Crystal; Space group; Case; Method; Remark; Result
tetragonal strontium zinc germanide SrZn4Ge3; P4/mmm; -; DFT-HSE06; -; "single-crystal elastic constant C33 99.86 GPa; single-crystal elastic constant C44 44.33 GPa; Hill-averaged Poisson ratio 0.273; polycrystalline longitudinal sound velocity 4.249 km s⁻¹; aggregate shear-wave velocity VS 2.375 km s⁻¹; θD^el 291.6 K"
Ti2Ta2Ru2Co3Ni3; P1; -; DFT-r2SCAN; doubtful: the cells may differ in a second way, such as a distortion that only some of them made, so their differences needn't come from the stated change; energy relative to the R3m ordering -6.186 meV atom⁻¹
trigonal platinum zinc germanide Pt2ZnGe2; P-3m1; pressurized to 8 GPa; HSEsol; -; "single-crystal elastic constant C33 336.9 GPa; single-crystal elastic constant C44 48.81 GPa; Hill-averaged Poisson ratio 0.400; polycrystalline longitudinal sound velocity 4.428 km s⁻¹; aggregate shear-wave velocity VS 1.809 km s⁻¹; θD^el 244.0 K"
cubic cobalt silicide Co7Si; Fm-3m; -; DFT-r2SCAN; -; E_form -0.10 eV/atom
tetragonal Nb5MnRh4 intermetallic; P4/mmm; -; DFT-r2SCAN; -; "calculated density 10.04 g/cc; average distance from each atom to its closest neighbor 2.727 Å; unit-cell parameter a 2.900 Å; lattice constant c 18.32 Å; mean distance d_avg of the 14 nearest atoms from the Nb site 2.924 Å"
Na2H2Te; C2/c; -; DFT-HSE06; -; mean distance d_avg of the 18 nearest atoms from the Na site 3.370 Å
tetragonal Cs2Cd2AsBi; P4mm; -; DFT-r2SCAN; -; N(E) within ~0.2 eV of EF 0.073 states/eV per atom
hexagonal manganese oxide MnO; P6_3mc; -; DFT-HSE06; -; net magnetic moment μ 2.50 μ_B/atom
tetragonal YbLa2O4I; P4/mmm; +2% (001) biaxial strain; DFT-PBEsol; 4f levels left out; "strain energy 8.653 meV atom⁻¹; mean biaxial stress (tension positive) 3.752 GPa"
monoclinic Nb2MoSiGe5; C2; -; PET-MAD-S 1.6 (machine-learned potential); -; E_form -0.27 eV/atom
trigonal cesium zinc iridium chloride CsZnIrCl6; P312; -; DFT-PBEsol; -; compression modulus 21 GPa
monoclinic Ba5Se2I6; C2/m; -; EV93; -; calculated minimum vertical band gap 2.571 eV